Q: What does r2SCAN+U+rVV10 give for Mn₂Tl₃GeCl₉ [P3̄m1]?
A: The minimum manganese–chlorine bond distance d_min is 2.49 angstrom, the minimum germanium–chlorine bond distance d_min is 2.59 angstrom and the minimum thallium–chlorine bond distance d_min is 3.56 angstrom.

Task: estimate the r2SCAN+rVV10 result for Cd(H₂PO₃)₂·H₂O [P1̄].
Answer: elastic stiffness C44 16.6 GPa, elastic stiffness C55 15.8 GPa, elastic stiffness C66 12.4 GPa, elastic stiffness C14 -1.9 GPa, elastic stiffness C15 -8.1 GPa and elastic stiffness C16 11.5 GPa